Computed values

Q: What does r2SCAN+rVV10 give for SnPb5Te6 (space group No. 12) (+1.5% equibiaxial strain in (100))?
A: The E(ε) − E(0) is 2.983 meV atom⁻¹ and the average in-plane stress (tensile positive) is 0.928 GPa.

Task: estimate the GGA-PBEsol result for 21R-silicon carbide (space group No. 160) (ε_[1-100] = +1.2%, uniaxial).
Answer: E(ε) − E(0) 2.124 meV atom⁻¹ and uniaxial stress σ (positive in tension) 5.476 GPa

Task: estimate the vdW-DF-C09 result for Rb2MgCdF6 (space group Fm-3m) (+2.25% biaxial strain in the (001) plane).
Answer: E(ε) − E(0) 6.668 meV atom⁻¹ and average in-plane stress (tensile positive) 3.027 GPa

Q: What does HSEsol give for SnPtLa (space group No. 187) (-2.4% equibiaxial strain in (11-20)) (remark: doubtful)?
A: The E(ε) − E(0) is 8.318 meV atom⁻¹.

Q: What does MS-B86bl give for wurtzite cadmium selenide (space group No. 186) (uniaxial ε_[11-20] = +1.5%, ε_⊥ = 0)?
A: The E(ε) − E(0) is 0.956 meV atom⁻¹ and the uniaxial stress σ (positive in tension) is 1.008 GPa.

Task: estimate the rigid-ion Morse (force field) result for magnesium orthosilicate (space group No. 36) (+1.2% equibiaxial strain in (001)).
Answer: E(ε) − E(0) 2.569 meV atom⁻¹ and average in-plane stress (tensile positive) 3.674 GPa

Task: estimate the GGA-PBEsol result for SnCa2GeSe4 (space group No. 10) (-2.25% equibiaxial strain in (001)).
Answer: E(ε) − E(0) 6.807 meV atom⁻¹ and average in-plane stress (tensile positive) -1.976 GPa

Task: estimate the r²SCAN result for YAlN2 (space group P3m1) (-1.5% uniaxial strain along [1-100]).
Answer: E(ε) − E(0) 1.456 meV atom⁻¹ and uniaxial stress σ (positive in tension) -2.074 GPa

Q: What does PET-OMAD-S (machine-learned potential) give for AlIn3As4 (space group No. 156) (+1.5% equibiaxial strain in (0001))?
A: The E(ε) − E(0) is 4.256 meV atom⁻¹ and the average in-plane stress (tensile positive) is 1.664 GPa.

Q: What does r²SCAN give for InGaN2 (space group P-4m2) (+2% biaxial strain in the (100) plane)?
A: The E(ε) − E(0) is 10.47 meV atom⁻¹ and the average in-plane stress (tensile positive) is 6.355 GPa.

Task: estimate the r²SCAN result for cubic indium phosphide (space group No. 216) (under +1.8% shear between [001] and [110]).
Answer: E(ε) − E(0) 1.195 meV atom⁻¹ and shear stress τ 0.826 GPa

Task: estimate the rev-vdW-DF2 result for tungstenite (tungsten disulfide) (space group No. 194) (+1% equibiaxial strain in (0001)).
Answer: E(ε) − E(0) 3.052 meV atom⁻¹ and average in-plane stress (tensile positive) 2.823 GPa